Calculations on C24H26O6S2 (P-1) with r²SCAN+rVV10 yield a 3p orbital population per S atom (occupied states) of 2.7 and a barycentre of the filled part of the S 3p band referenced to the valence band edge Ev of -4.58 eV. Calculations on BiTi3N (Cmcm) with r²SCAN yield a 2p orbital population per N atom (occupied states) of 4.1 and a centroid of the occupied N 2p PDOS (EF = 0) of -5.59 eV. Calculations on Zn2VTi (P4/mmm) with r²SCAN yield a 3d orbital population per Ti atom (occupied states) of 3.2, a centroid of the occupied Ti 3d PDOS (EF = 0) of -1.58 eV, a 3d orbital population per V atom (occupied states) of 4.1, a centroid of the occupied V 3d PDOS (EF = 0) of -1.68 eV, a 3d orbital population per Zn atom (occupied states) of 9.9 and a centroid of the occupied Zn 3d PDOS (EF = 0) of -7.39 eV. Calculations on C12H22N2O3S (Pc) with r²SCAN+rVV10 yield a 2p orbital population per C atom (occupied states) of 3.0, a barycentre of the filled part of the C 2p band referenced to the valence band edge Ev of -5.14 eV, a 1s orbital population per H atom (occupied states) of 0.6, a barycentre of the filled part of the H 1s band referenced to the valence band edge Ev of -5.72 eV, a 2p orbital population per O atom (occupied states) of 4.9 and a barycentre of the filled part of the O 2p band referenced to the valence band edge Ev of -3.73 eV. With r²SCAN, we obtain for Gd2GeO5 (C2/c) a 4p orbital population per Ge atom (occupied states) of 1.0, a barycentre of the filled part of the Ge 4p band referenced to the valence band edge Ev of -3.72 eV, a 2p orbital population per O atom (occupied states) of 4.9 and a barycentre of the filled part of the O 2p band referenced to the valence band edge Ev of -1.83 eV. With r²SCAN, we obtain for Hf2Rh9Sn (P4/mmm) a 5p orbital population per Sn atom (occupied states) of 2.5 and a centroid of the occupied Sn 5p PDOS (EF = 0) of -4.36 eV. Calculations on C10H18OS4 (P21) with r²SCAN+rVV10 yield a 2p orbital population per C atom (occupied states) of 3.0, a barycentre of the filled part of the C 2p band referenced to the valence band edge Ev of -5.57 eV, a 1s orbital population per H atom (occupied states) of 0.7, a barycentre of the filled part of the H 1s band referenced to the valence band edge Ev of -5.66 eV, a 2p orbital population per O atom (occupied states) of 4.6 and a barycentre of the filled part of the O 2p band referenced to the valence band edge Ev of -4.34 eV. With r²SCAN, we obtain for Sn3Ag4Ba2Sb (P-4m2) a 5p orbital population per Sn atom (occupied states) of 3.3, a centroid of the occupied Sn 5p PDOS (EF = 0) of -2.17 eV, a 5s orbital population per Sb atom (occupied states) of 1.8, a centroid of the occupied Sb 5s PDOS (EF = 0) of -9.30 eV, a 5p orbital population per Sb atom (occupied states) of 3.9 and a centroid of the occupied Sb 5p PDOS (EF = 0) of -2.83 eV. With r²SCAN, we obtain for Cu2DyGe2 (I4/mmm) a 4p orbital population per Ge atom (occupied states) of 3.2 and a centroid of the occupied Ge 4p PDOS (EF = 0) of -3.66 eV. Calculations on AlK6Sb3 (P21/m) with r²SCAN+rVV10 yield a 3p orbital population per K atom (occupied states) of 6.0, a barycentre of the filled part of the K 3p band referenced to the valence band edge Ev of -15.07 eV, a 3p orbital population per Al atom (occupied states) of 2.1, a 5s orbital population per Sb atom (occupied states) of 1.7, a barycentre of the filled part of the Sb 5s band referenced to the valence band edge Ev of -8.34 eV and a 5p orbital population per Sb atom (occupied states) of 4.5. With r²SCAN+U, we obtain for Fe4O5F3 (P-1) a 3d orbital population per Fe atom (occupied states) of 5.6, a barycentre of the filled part of the Fe 3d band referenced to the valence band edge Ev of -5.85 eV, a 2p orbital population per O atom (occupied states) of 5.1, a barycentre of the filled part of the O 2p band referenced to the valence band edge Ev of -2.68 eV, a 2p orbital population per F atom (occupied states) of 5.7 and a barycentre of the filled part of the F 2p band referenced to the valence band edge Ev of -4.81 eV. With r²SCAN, we obtain for InPdBa (C2/m) a 5p orbital population per Ba atom (occupied states) of 6.0, a centroid of the occupied Ba 5p PDOS (EF = 0) of -13.88 eV, a 4d orbital population per Pd atom (occupied states) of 9.5, a centroid of the occupied Pd 4d PDOS (EF = 0) of -2.84 eV, a 5s orbital population per In atom (occupied states) of 1.5 and a centroid of the occupied In 5s PDOS (EF = 0) of -5.27 eV. With r²SCAN, we obtain for TmHo2Rb3O6 (C2/m) a 2p orbital population per O atom (occupied states) of 5.1 and a barycentre of the filled part of the O 2p band referenced to the valence band edge Ev of -1.10 eV. Calculations on Cu2InSn (Amm2) with r²SCAN yield a 5s orbital population per Sn atom (occupied states) of 1.6, a centroid of the occupied Sn 5s PDOS (EF = 0) of -7.03 eV, a 5p orbital population per Sn atom (occupied states) of 2.7 and a centroid of the occupied Sn 5p PDOS (EF = 0) of -3.56 eV. With r²SCAN, we obtain for SrRuO3 (C2/m) a 4d orbital population per Ru atom (occupied states) of 6.0, a barycentre of the filled part of the Ru 4d band referenced to the valence band edge Ev of -3.53 eV, a 2p orbital population per O atom (occupied states) of 5.0 and a barycentre of the filled part of the O 2p band referenced to the valence band edge Ev of -3.64 eV. With r²SCAN, we obtain for La2RhGa2 (C2/m) a 5d orbital population per La atom (occupied states) of 2.2, a centroid of the occupied La 5d PDOS (EF = 0) of -1.92 eV, a 4f orbital population per La atom (occupied states) of 0.2, a centroid of the occupied La 4f PDOS (EF = 0) of -1.40 eV, a 4d orbital population per Rh atom (occupied states) of 8.3 and a centroid of the occupied Rh 4d PDOS (EF = 0) of -2.46 eV. With r²SCAN+rVV10, we obtain for AuBiTe (P3m1) a 5s orbital population per Te atom (occupied states) of 1.9, a centroid of the occupied Te 5s PDOS (EF = 0) of -11.62 eV, a 5p orbital population per Te atom (occupied states) of 4.4 and a centroid of the occupied Te 5p PDOS (EF = 0) of -3.29 eV. With r²SCAN+rVV10, we obtain for TmNaRb2Cl6 (Fm-3m) a 4p orbital population per Rb atom (occupied states) of 6.0, a barycentre of the filled part of the Rb 4p band referenced to the valence band edge Ev of -8.68 eV, a 5d orbital population per Tm atom (occupied states) of 1.8, a 3p orbital population per Cl atom (occupied states) of 5.6 and a barycentre of the filled part of the Cl 3p band referenced to the valence band edge Ev of -1.11 eV. Calculations on InPO4 (indium phosphate) (Pnma) with r²SCAN yield a 5s orbital population per In atom (occupied states) of 0.5, a barycentre of the filled part of the In 5s band referenced to the valence band edge Ev of -5.96 eV, a 5p orbital population per In atom (occupied states) of 0.7, a barycentre of the filled part of the In 5p band referenced to the valence band edge Ev of -4.39 eV, a 3p orbital population per P atom (occupied states) of 1.0 and a barycentre of the filled part of the P 3p band referenced to the valence band edge Ev of -4.86 eV. Calculations on WGd2O6 (C2/c) with r²SCAN yield a 2p orbital population per O atom (occupied states) of 4.8 and a barycentre of the filled part of the O 2p band referenced to the valence band edge Ev of -2.74 eV. Calculations on C11H10O5 (P21) with r²SCAN+rVV10 yield a 2p orbital population per C atom (occupied states) of 2.6, a barycentre of the filled part of the C 2p band referenced to the valence band edge Ev of -4.86 eV, a 1s orbital population per H atom (occupied states) of 0.6, a barycentre of the filled part of the H 1s band referenced to the valence band edge Ev of -5.25 eV, a 2p orbital population per O atom (occupied states) of 4.6 and a barycentre of the filled part of the O 2p band referenced to the valence band edge Ev of -4.13 eV. With r²SCAN, we obtain for Zr6C2NSe3 (C2/m) a 4p orbital population per Se atom (occupied states) of 4.6 and a centroid of the occupied Se 4p PDOS (EF = 0) of -4.79 eV. Calculations on AlNi12Ti3 (P4/mmm) with r²SCAN yield a 3d orbital population per Ti atom (occupied states) of 3.0, a centroid of the occupied Ti 3d PDOS (EF = 0) of -2.82 eV, a 3d orbital population per Ni atom (occupied states) of 8.9, a centroid of the occupied Ni 3d PDOS (EF = 0) of -2.11 eV, a 3p orbital population per Al atom (occupied states) of 2.5 and a centroid of the occupied Al 3p PDOS (EF = 0) of -4.29 eV. Calculations on MnCaBaSe3 (Cmcm) with r²SCAN+rVV10 yield a 5p orbital population per Ba atom (occupied states) of 6.0, a barycentre of the filled part of the Ba 5p band referenced to the valence band edge Ev of -12.58 eV, a 3d orbital population per Mn atom (occupied states) of 5.4, a barycentre of the filled part of the Mn 3d band referenced to the valence band edge Ev of -2.47 eV, a 4p orbital population per Se atom (occupied states) of 5.3 and a barycentre of the filled part of the Se 4p band referenced to the valence band edge Ev of -1.83 eV.